5-layer stack of BN in Ab Bc Ab Bc Cb stacking, bottom-up stacking notation, uppercase anions by rev-vdW-DF2 (remark: not checked against measurements) => average electrostatic potential at the atoms of layer 2 relative to those of layer 1 (layers numbered from the bottom) 157.1 mV, average electrostatic potential at the atoms of layer 3 relative to those of layer 2 (layers numbered from the bottom) -129.0 mV, average electrostatic potential at the atoms of layer 4 relative to those of layer 3 (layers numbered from the bottom) 132.8 mV, average electrostatic potential at the atoms of layer 5 relative to those of layer 4 (layers numbered from the bottom) -24.2 mV
5-layer WS2 slab with the stacking sequence AbA-BaB-AcA-BaB-AbA, bottom-up stacking notation, uppercase anions by rev-vdW-DF2 with spin-orbit coupling (remark: not checked against measurements) => average electrostatic potential at the atoms of layer 2 relative to those of layer 1 (layers numbered from the bottom) 8.3 mV, average electrostatic potential at the atoms of layer 3 relative to those of layer 2 (layers numbered from the bottom) -58.9 mV, average electrostatic potential at the atoms of layer 4 relative to those of layer 3 (layers numbered from the bottom) 58.9 mV, average electrostatic potential at the atoms of layer 5 relative to those of layer 4 (layers numbered from the bottom) -8.3 mV